[r2SCAN+rVV10 with HSE06 band edges] zinc-blende InAs (F-43m), Ga on In's site, with the pure elements as reservoirs (remark: not checked against measurements): defect formation energy with EF halfway between the VBM and CBM = -0.02 eV, defect charge state q (EF at midgap) = 0.00 e
[HSE06] 3R-MoS2 (R3m, no. 160), point defect Cr(Mo), Δμi = 0 for all elements, relative to the elemental phases (remark: a hybrid suits this metal reservoir poorly; not checked against measurements): defect formation energy with EF halfway between the VBM and CBM = 1.74 eV, defect charge state q (EF at midgap) = 0.00 e, E_f(q = 0, EF = E_VBM) = 1.74 eV, E_f(q = -1, EF = E_VBM) = 2.50 eV, E_f(q = -2, EF = E_VBM) = 3.79 eV
[HSE06] anatase TiO2 (I41/amd, no. 141), point defect H(O), Δμi = 0 for all elements, relative to the elemental phases (remark: not checked against measurements): defect formation energy with EF halfway between the VBM and CBM = 2.33 eV, defect charge state q (EF at midgap) = 1 e, E_f(q = +1, EF = E_VBM) = 0.48 eV
[r2SCAN with HSE06 band edges] hafnon (HfSiO4), point defect P(Hf), Δμi = 0 for all elements, relative to the elemental phases (remark: not checked against measurements): defect formation energy with EF halfway between the VBM and CBM = 10.10 eV, defect charge state q (EF at midgap) = -1 e
[r2SCAN with HSE06 band edges] ZnInGaO4 (R3m, no. 160), point defect P(Zn), Δμi = 0 for all elements, relative to the elemental phases (remark: an unsure finite-size correction; not checked against measurements): defect formation energy with EF halfway between the VBM and CBM = -3.97 eV, defect charge state q (EF at midgap) = 3 e
[rev-vdW-DF2 with HSE06 band edges] ZrO2 (P42/nmc, no. 137), point defect In(Zr), Δμi = 0 for all elements, relative to the elemental phases (remark: not checked against measurements): defect formation energy with EF halfway between the VBM and CBM = 6.14 eV, defect charge state q (EF at midgap) = -1 e
[r2SCAN with HSE06 band edges] monoclinic HfO2, point defect F(i), Δμi = 0 for all elements, relative to the elemental phases (remark: a lower state may be missing; not checked against measurements): defect formation energy with EF halfway between the VBM and CBM = -1.54 eV, defect charge state q (EF at midgap) = -1 e
[HSE06] cristobalite-like GeSe2 (I-42d), Mg on Ge's site, with the pure elements as reservoirs (remark: not checked against measurements): defect formation energy with EF halfway between the VBM and CBM = -0.48 eV, defect charge state q (EF at midgap) = -2 e, E_f(q = 0, EF = E_VBM) = -0.18 eV, E_f(q = -2, EF = E_VBM) = 1.99 eV
[r2SCAN with HSE06 band edges] wurtzite InN (P63mc), interstitial Na, with the pure elements as reservoirs (remark: an unsure finite-size correction; a lower state may be missing; not checked against measurements): defect formation energy with EF halfway between the VBM and CBM = 0.13 eV, defect charge state q (EF at midgap) = 1 e
[HSE06] wurtzite CdS (P63mc, no. 186), point defect B(S), Δμi = 0 for all elements, relative to the elemental phases (remark: not checked against measurements): defect formation energy with EF halfway between the VBM and CBM = 5.05 eV, defect charge state q (EF at midgap) = 1 e, E_f(q = +3, EF = E_VBM) = 1.89 eV, E_f(q = +1, EF = E_VBM) = 3.94 eV, E_f(q = -1, EF = E_VBM) = 7.75 eV
[HSE06] α-Al2O3, point defect Na(i), Δμi = 0 for all elements, relative to the elemental phases (remark: a lower state may be missing; not checked against measurements): defect formation energy with EF halfway between the VBM and CBM = 3.58 eV, defect charge state q (EF at midgap) = 1 e, E_f(q = +1, EF = E_VBM) = -0.47 eV
[HSE06] 4H-SiC, point defect K(Si), Wyckoff 2a site with 4 C neighbours, mean distance 1.88 Å, chemical potentials set to the elemental phases (remark: not checked against measurements): defect formation energy with EF halfway between the VBM and CBM = 10.04 eV, defect charge state q (EF at midgap) = -1 e, E_f(q = +1, EF = E_VBM) = 8.91 eV, E_f(q = 0, EF = E_VBM) = 10.07 eV, E_f(q = -1, EF = E_VBM) = 11.61 eV, E_f(q = -2, EF = E_VBM) = 13.73 eV
[rev-vdW-DF2 with HSE06 band edges] HfZrO4 (P-1, no. 2), point defect La(Zr), ordered alloy, elemental reference states for all atomic chemical potentials (remark: not checked against measurements): defect formation energy with EF halfway between the VBM and CBM = 2.10 eV, defect charge state q (EF at midgap) = -1 e
[HSE06] rutile SnO2, point defect Ir(Sn), Δμi = 0 for all elements, relative to the elemental phases (remark: a hybrid suits this metal reservoir poorly; not checked against measurements): defect formation energy with EF halfway between the VBM and CBM = 2.78 eV, defect charge state q (EF at midgap) = 1 e, E_f(q = +2, EF = E_VBM) = 1.05 eV, E_f(q = +1, EF = E_VBM) = 1.35 eV, E_f(q = 0, EF = E_VBM) = 3.11 eV
[HSE06] rutile GeO2 (P42/mnm, no. 136), point defect S(O), Δμi = 0 for all elements, relative to the elemental phases (remark: not checked against measurements): defect formation energy with EF halfway between the VBM and CBM = 5.50 eV, defect charge state q (EF at midgap) = 0.00 e, E_f(q = +2, EF = E_VBM) = 3.19 eV, E_f(q = +1, EF = E_VBM) = 4.20 eV, E_f(q = 0, EF = E_VBM) = 5.50 eV
[rev-vdW-DF2 with HSE06 band edges] β-Ga2O3, point defect In(Ga), 4i lattice site bonded to 6 O, mean bond length 2.00 Å, formation energies referenced to the elements in their standard phases (remark: not checked against measurements): defect formation energy with EF halfway between the VBM and CBM = 1.16 eV, defect charge state q (EF at midgap) = 0.00 e